Calculated properties

Ba$_{3}$Sb$_{2}$P in P$\bar{6}$2m, No. 189, Sn substituting for Sb, 25% Sn | LC-ωPBE | total magnetization of the cell: 1 μ_B | max. atomic spin moment m$_{s}$: 0.253 μ_B
Ga$_{2}$NiFe$_{4}$ in R$\bar{3}$m, No. 166, neutral C at an interstitial site, 28-atom cell | hybrid DFT (HSE06) (remark: doubtful) | total magnetization of the cell: 43.84 μ_B
Pb$_{2}$AlNaO$_{6}$ in R3, No. 146, Pd substituting for Na, 1 in 4 | PBEsol+SOC (remark: doubtful: the moment doesn't fit the electron count, so bands are partly filled on this k-mesh) | total magnetization of the cell: 1.592 μ_B | max. atomic spin moment m$_{s}$: 1.156 μ_B | maximum absolute local orbital moment: 0.200 μ_B
InSn2Br5 in Fmmm, Zn substituting for In, 1 in 4 | DFT (PBEsol) (remark: doubtful) | total magnetization of the cell: 1 μ_B
SiO$_{2}$ (silicon(IV) oxide) in P6$_{3}$22, No. 182, Re substituting for Si, 1 in 12 | DFT (r2SCAN) | total magnetization of the cell: 1 μ_B
ZnS (zinc monosulfide) in P3m1, No. 156, Ta substituting for Zn (site 2 of 8), 1 in 24 | DFT (r2SCAN) (remark: doubtful: the moment doesn't fit the electron count, so bands are partly filled on this k-mesh) | total magnetization of the cell: 2.875 μ_B | max. atomic spin moment m$_{s}$: 1.370 μ_B
β-PbO2 in P42/mnm, Sr substituting for Pb, 1 in 8 | PBEsol+SOC | total magnetization of the cell: 2 μ_B | max. atomic spin moment m$_{s}$: 0.439 μ_B | maximum absolute local orbital moment: 0.003 μ_B
WMg$_{3}$N$_{4}$ in Pmn2$_{1}$, No. 31, vanadium substituting for W, 1 in 4 | DFT (r2SCAN) | total magnetization of the cell: 1 μ_B | max. atomic spin moment m$_{s}$: 0.243 μ_B
Ti$_{3}$Sr$_{2}$O$_{8}$ in C2/m, No. 12, Sc substituting for Ti (site 2 of 2), 1 in 6 | DFT (r2SCAN) | total magnetization of the cell: 1 μ_B | max. atomic spin moment m$_{s}$: 0.203 μ_B
MnCa$_{2}$SbO$_{6}$ in P2$_{1}$/m, No. 11, Pt substituting for Mn, 1 in 4 | r2SCAN+rVV10 (remark: not the ground state) | total magnetization of the cell: 13 μ_B | max. atomic spin moment m$_{s}$: 3.776 μ_B
InAl4P4Sb in R3m, neutral P vacancy (site 4 of 4), 40-atom cell | hybrid DFT (HSE06) (remark: doubtful) | total magnetization of the cell: 0.500 μ_B | max. atomic spin moment m$_{s}$: 0.095 μ_B
AgRbSiF$_{6}$ in P312, No. 149, neutral H at an interstitial site, 27-atom cell | DFT (r2SCAN) | total magnetization of the cell: 1 μ_B | max. atomic spin moment m$_{s}$: 0.274 μ_B
BaSiF$_{6}$ (barium fluosilicate) in Fm$\bar{3}$m, No. 225, neutral Ba vacancy, 32-atom cell | MS0 | total magnetization of the cell: 2 μ_B | max. atomic spin moment m$_{s}$: 0.191 μ_B
In$_{2}$BaO$_{4}$ in Fd$\bar{3}$m, No. 227, neutral Ba vacancy, 28-atom cell | TASK | total magnetization of the cell: 2 μ_B | max. atomic spin moment m$_{s}$: 0.460 μ_B
Pb$_{3}$Mg$_{3}$P$_{2}$TeO$_{14}$ in P321, No. 150, F substituting for O (site 3 of 3), 1 in 28 | DFT (r2SCAN) | total magnetization of the cell: 1 μ_B | max. atomic spin moment m$_{s}$: 0.183 μ_B
Cd3Zn2S2Te3 in Cm, neutral H interstitial, 30-atom cell | r2SCAN+D3(BJ)-ATM (remark: doubtful: the moment doesn't fit the electron count, so bands are partly filled on this k-mesh) | total magnetization of the cell: 0.778 μ_B | max. atomic spin moment m$_{s}$: 0.084 μ_B
monoclinic YLaSiO5 in Pc, Sb substituting for Si (SbSi) (site 1 of 2), 1/4 substitution | optB86b-vdW | total magnetization of the cell: 1 μ_B | max. atomic spin moment m$_{s}$: 0.193 μ_B
Bi2MnNiO6 in P21/c, Sb substituting for Bi, 1 in 8 | DFT (r2SCAN) | total magnetization of the cell: 20 μ_B | max. atomic spin moment m$_{s}$: 2.737 μ_B
GeBi$_{4}$Te$_{7}$ in P$\bar{3}$m1, No. 164, Nb substituting for Bi (site 2 of 2), 1 in 12 | rVV10 | total magnetization of the cell: 2 μ_B | max. atomic spin moment m$_{s}$: 1.437 μ_B
SrCaTi2O6 in I-42m, neutral Ti vacancy, 40-atom cell | DFT (PBEsol) | total magnetization of the cell: 3.997 μ_B | max. atomic spin moment m$_{s}$: 0.362 μ_B
NbScSr$_{2}$O$_{6}$ in C2/m, No. 12, N substituting for O (5-fold site), 1 in 24 | DFT (PBEsol) | total magnetization of the cell: 1 μ_B | max. atomic spin moment m$_{s}$: 0.575 μ_B
YSeF (yttrium selenide fluoride) in P2$_{1}$/m, No. 11, P substituting for Se (site 1 of 4), 12.5% P | DFT (r2SCAN) (remark: doubtful: the moment doesn't fit the electron count, so bands are partly filled on this k-mesh) | total magnetization of the cell: 0.600 μ_B | max. atomic spin moment m$_{s}$: 0.347 μ_B
layered RhLiO$_{2}$, neutral Rh vacancy, 28-atom cell | DFT-LDA | total magnetization of the cell: 3 μ_B | max. atomic spin moment m$_{s}$: 0.242 μ_B
zircon-type hafnium(IV) silicate, Al substituting for Si, 25% Al | DFT (PBEsol) (remark: doubtful: the moment doesn't fit the electron count, so bands are partly filled on this k-mesh) | total magnetization of the cell: 0.803 μ_B | max. atomic spin moment m$_{s}$: 0.093 μ_B
MnTa$_{2}$Se$_{4}$ in P$\bar{1}$, No. 2, neutral Mn vacancy, 28-atom cell | hybrid DFT (HSE06) | total magnetization of the cell: 3.925 μ_B | max. atomic spin moment m$_{s}$: 4.374 μ_B
Cr$_{5}$Te$_{6}$Se$_{2}$ in C2/m, No. 12, Co substituting for Cr (next to 1 Cr, 1 Se and 5 Te), 1 in 10 | hybrid DFT (HSE06) | total magnetization of the cell: 25.89 μ_B | max. atomic spin moment m$_{s}$: 3.429 μ_B
Pt$_{2}$SnHfS$_{8}$ in Cm, No. 8, Bi substituting for Sn, 1 in 4 | rVV10 | total magnetization of the cell: 1 μ_B | max. atomic spin moment m$_{s}$: 0.127 μ_B
K$_{2}$Cr$_{2}$O$_{7}$ (bichromate of potash) in C2/c, No. 15, vanadium substituting for Cr, 1 in 8 | DFT (r2SCAN) | total magnetization of the cell: 1 μ_B | max. atomic spin moment m$_{s}$: 0.696 μ_B
AgLaO in P4/nmm, No. 129, Mn substituting for Ag, 1 in 8 | r2SCAN+rVV10 (remark: doubtful: the moment doesn't fit the electron count, so bands are partly filled on this k-mesh) | total magnetization of the cell: 5.33 μ_B | max. atomic spin moment m$_{s}$: 4.597 μ_B
AlIn$_{2}$PAs$_{2}$ in P3m1, No. 156, Ge substituting for As (site 3 of 4), 1 in 16 | DFT (PBEsol) (remark: doubtful: the moment doesn't fit the electron count, so bands are partly filled on this k-mesh) | total magnetization of the cell: 0.556 μ_B | max. atomic spin moment m$_{s}$: 0.092 μ_B
Sr2CoGe2O7 in P-421m, neutral Co-on-Sr antisite, 48-atom cell | r2SCAN+rVV10 | total magnetization of the cell: 15 μ_B | max. atomic spin moment m$_{s}$: 2.560 μ_B
ReMo$_{2}$TaSe$_{8}$ in Pmm2, No. 25, neutral Mo vacancy (site 1 of 2), 24-atom cell | DFT (r2SCAN) (remark: doubtful) | total magnetization of the cell: 1.334 μ_B